Calculated properties

r²SCAN+U predicts that cerium(III) phosphate in I-42m, no. 121 (remark: the magnetic order is undecided) has a largest atomic moment of 0.96 μB, a magnetisation of 0.15 T and a lead of parallel spins over the best other order of 0.0 meV per magnetic atom. r2SCAN meta-GGA predicts that GaY3Ge in Pnma, no. 62 has a largest atomic moment of 0.10 μB, a magnetisation of 0.04 T, a size of the spin polarisation at Fermi level of 27 % and a lead of parallel spins over the best other order of 34 meV per magnetic atom. r²SCAN+U+rVV10 gives FePb3As8O24 in C2/m, no. 12 (remark: the magnetic order is undecided) a largest atomic moment of 3.60 μB, a magnetisation of 0.11 T and a lead of parallel spins over the best other order of 0.0 meV per magnetic atom. r2SCAN meta-GGA gives LaGdNiAu in Amm2 a largest atomic moment of 7.19 μB, a magnetisation of 0.93 T, a size of the spin polarisation at Fermi level of 8 % and a lead of parallel spins over the best other order of 12 meV per magnetic atom. r2SCAN meta-GGA predicts that NbCo2Si in Fm-3m, no. 225 has a largest atomic moment of 1.41 μB, a magnetisation of 0.68 T and a size of the spin polarisation at Fermi level of 80 %. r²SCAN+rVV10 gives TaUO5 in P222_1, no. 17 a largest atomic moment of 0.86 μB, a magnetisation of 0.00 T and a lead of parallel spins over the best other order of -10 meV per magnetic atom. r²SCAN+rVV10 predicts that IrCsCl5 in P2/c, no. 13 has a largest atomic moment of 0.46 μB, a magnetisation of 0.00 T and a lead of parallel spins over the best other order of -2 meV per magnetic atom. DFT (PBE) predicts that Mn3FeGe4 in R3 has a largest atomic moment of 2.05 μB, a magnetisation of 0.79 T, a size of the spin polarisation at Fermi level of 60 % and a lead of parallel spins over the best other order of 49 meV per magnetic atom. r²SCAN+U+rVV10 predicts that V2TiI6 in P-3m1, no. 164 (remark: the magnetic order is undecided) has a largest atomic moment of 2.69 μB, a magnetisation of 0.00 T and a lead of parallel spins over the best other order of -1 meV per magnetic atom. r2SCAN meta-GGA predicts that iron(III) hydroxide in R3c, no. 161 has a largest atomic moment of 3.89 μB, a magnetisation of 0.00 T and a lead of parallel spins over the best other order of -226 meV per magnetic atom. r²SCAN+U predicts that RhCoSr2O6 in C2/m, no. 12 has a largest atomic moment of 2.89 μB, a magnetisation of 0.59 T, a size of the spin polarisation at Fermi level of 100 % and a lead of parallel spins over the best other order of 39 meV per magnetic atom. r2SCAN meta-GGA gives Al13Ni7Ce3Ge6 in R3m, no. 160 (remark: the magnetic order is undecided) a largest atomic moment of 1.01 μB, a magnetisation of 0.03 T, a size of the spin polarisation at Fermi level of 20 % and a lead of parallel spins over the best other order of -2 meV per magnetic atom. r2SCAN meta-GGA gives PdRhCs2H6 in Fm-3m, no. 225 a largest atomic moment of 0.55 μB, a magnetisation of 0.00 T, a size of the spin polarisation at Fermi level of 0.0 % and a lead of parallel spins over the best other order of -2 meV per magnetic atom. DFT (PBE) predicts that Mn3S14 in P-1, no. 2 has a largest atomic moment of 2.59 μB, a magnetisation of 0.00 T, a size of the spin polarisation at Fermi level of 0.0 % and a lead of parallel spins over the best other order of -38 meV per magnetic atom. r²SCAN+U gives CoAsO4 in Cmcm, no. 63 a largest atomic moment of 2.98 μB, a magnetisation of 0.00 T and a lead of parallel spins over the best other order of -25 meV per magnetic atom. r²SCAN+U predicts that MnZnO2 in I-42d, no. 122 has a largest atomic moment of 4.01 μB, a magnetisation of 0.00 T and a lead of parallel spins over the best other order of -100 meV per magnetic atom.